Calculated properties

In the lab, Fe3Pt (Pm-3m) shows an ordered moment of 2.7 μB (Cu3Au type, for Fe, 4.2 K, atomically ordered). L12 Fe3Pt (Pm-3m, No. 221) was studied in DFT (LDA), where its DOS within ~0.4 eV of E_F equals 1.581 states/eV per atom, its spin polarisation of the electronic states near the Fermi level equals -1.30 % and its maximum spin magnetic moment on a single atom equals 2.349 μB.

Nb(Ta) (site 3 of 5) in Ta5W2CN6 (P3m1, No. 156) (20% Nb) was studied in DFT (LDA), where its DOS within ~0.4 eV of E_F equals 0.311 states/eV per atom.

Within DFT-r2SCAN, Nb8Ni3Pt (I4mm, No. 107) is found to have a DOS within ~0.4 eV of E_F of 0.851 states/eV per atom and a ΔE_mix vs. P4/nmm Nb2Pt and P4/nmm Nb2Ni of -2.016 meV atom⁻¹.

Within DFT-PBEsol, Cu(Ni) (site 1 of 5) in MoNi14Ga (P4/mmm, No. 123) (1 in 28) is found to have a DOS within ~0.4 eV of E_F of 1.323 states/eV per atom, a spin polarisation of the electronic states near the Fermi level of -29.86 %, a total spin magnetic moment of the cell of 7.404 μB and a maximum spin magnetic moment on a single atom of 0.715 μB.

Within DFT (LDA), La(Mo) in A15 Mo3Sn (8.33% La) is found to have a DOS within ~0.4 eV of E_F of 0.602 states/eV per atom.

Within MS2, khatyrkite (Al2Cu) is found to have a DOS within ~0.4 eV of E_F of 0.335 states/eV per atom.

HfTiGaC (P-3m1, No. 164) was studied in DFT-r2SCAN, where its DOS within ~0.4 eV of E_F equals 0.336 states/eV per atom.

Within DFT (LDA), Fe substituting for Cu (6-fold site) in Co3Cu3S8 (R-3m) (1 in 6) is found to have a DOS within ~0.4 eV of E_F of 0.611 states/eV per atom, a spin polarisation of the electronic states near the Fermi level of -9.93 %, a total spin magnetic moment of the cell of 1.192 μB and a maximum spin magnetic moment on a single atom of 0.884 μB.